First-principles data

Calculations on Ag2TeSeS2 (space group Cc) with r²SCAN+rVV10 yield a highest phonon frequency ω_max of 353 cm⁻¹, a highest longitudinal-optic mode frequency at the Brillouin zone centre of 353 cm⁻¹, an average phonon wavenumber of 137 cm⁻¹, an equivalent Debye temperature for the first phonon frequency moment of 263 K, a widest gap in the phonon density of states of 60 cm⁻¹ and a ZPE of 25.5 meV atom⁻¹.
Calculations on Tl₅Te₂Br (space group I4/mcm) with r²SCAN+rVV10 (remark: has imaginary modes; may be too low, without LO-TO splitting) yield a highest phonon frequency ω_max of 116 cm⁻¹.
With DFT-r2SCAN, we obtain for CaAl₁₂O₁₉ (calcium hexaluminate) (space group P6₃mc) a highest phonon frequency ω_max of 923 cm⁻¹, a highest longitudinal-optic mode frequency at the Brillouin zone centre of 923 cm⁻¹, an average phonon wavenumber of 484 cm⁻¹, an equivalent Debye temperature for the first phonon frequency moment of 928 K, a widest gap in the phonon density of states of 17 cm⁻¹ and a ZPE of 90.0 meV atom⁻¹.
Calculations on MgTaNbO6 (space group P21212) with DFT-r2SCAN yield a highest phonon frequency ω_max of 912 cm⁻¹, a highest longitudinal-optic mode frequency at the Brillouin zone centre of 911 cm⁻¹, an average phonon wavenumber of 392 cm⁻¹, an equivalent Debye temperature for the first phonon frequency moment of 753 K, a widest gap in the phonon density of states of 0 cm⁻¹ and a ZPE of 73.0 meV atom⁻¹.
Calculations on Mo₂CoB₂ (space group Immm) with DFT-r2SCAN yield a highest phonon frequency ω_max of 676 cm⁻¹, an average phonon wavenumber of 355 cm⁻¹, an equivalent Debye temperature for the first phonon frequency moment of 682 K, a widest gap in the phonon density of states of 150 cm⁻¹, a ZPE of 66.1 meV atom⁻¹ and a specific isochoric heat capacity cv at T = 298 K of 0.353 J/g·K.
With DFT-r2SCAN, we obtain for YBi₂O₄I (space group P4/mmm) a highest phonon frequency ω_max of 564 cm⁻¹, an average phonon wavenumber of 248 cm⁻¹, an equivalent Debye temperature for the first phonon frequency moment of 477 K, a widest gap in the phonon density of states of 0 cm⁻¹, a ZPE of 46.2 meV atom⁻¹ and a specific isochoric heat capacity cv at T = 298 K of 0.246 J/g·K.
Calculations on Sr₅Bi₃ (space group P6₃/mcm) with r²SCAN+rVV10 (remark: may be too low, without LO-TO splitting) yield a highest phonon frequency ω_max of 156 cm⁻¹.
Calculations on TiW₃ (space group Fm-3m) with DFT-r2SCAN yield a highest phonon frequency ω_max of 309 cm⁻¹, an average phonon wavenumber of 179 cm⁻¹, an equivalent Debye temperature for the first phonon frequency moment of 344 K, a widest gap in the phonon density of states of 77 cm⁻¹, a ZPE of 33.4 meV atom⁻¹ and a specific isochoric heat capacity cv at T = 298 K of 0.155 J/g·K.
With DFT-r2SCAN, we obtain for CuZrNS (space group R-3m) a highest phonon frequency ω_max of 676 cm⁻¹, a highest longitudinal-optic mode frequency at the Brillouin zone centre of 654 cm⁻¹, an average phonon wavenumber of 272 cm⁻¹, an equivalent Debye temperature for the first phonon frequency moment of 521 K, a widest gap in the phonon density of states of 64 cm⁻¹ and a ZPE of 50.5 meV atom⁻¹.
With DFT-r2SCAN, we obtain for Ba₂Cu(BO₃)₂ (space group C2/m) a highest phonon frequency ω_max of 1371 cm⁻¹, a highest longitudinal-optic mode frequency at the Brillouin zone centre of 1371 cm⁻¹, an average phonon wavenumber of 447 cm⁻¹, an equivalent Debye temperature for the first phonon frequency moment of 857 K, a widest gap in the phonon density of states of 212 cm⁻¹ and a ZPE of 83.1 meV atom⁻¹.
With DFT-r2SCAN, we obtain for Nd(HCO₂)₃ (neodymium triformate) (space group R3m) a highest phonon frequency ω_max of 3042 cm⁻¹, an average phonon wavenumber of 828 cm⁻¹, an equivalent Debye temperature for the first phonon frequency moment of 1589 K, a widest gap in the phonon density of states of 1341 cm⁻¹, a ZPE of 154.1 meV atom⁻¹ and a specific isochoric heat capacity cv at T = 298 K of 0.628 J/g·K.
With r²SCAN+rVV10, we obtain for CH4LiO3P (space group P21/c) a highest phonon frequency ω_max of 3126 cm⁻¹, an average phonon wavenumber of 958 cm⁻¹, an equivalent Debye temperature for the first phonon frequency moment of 1839 K, a widest gap in the phonon density of states of 1542 cm⁻¹, a ZPE of 178.2 meV atom⁻¹ and a specific isochoric heat capacity cv at T = 298 K of 1.16 J/g·K.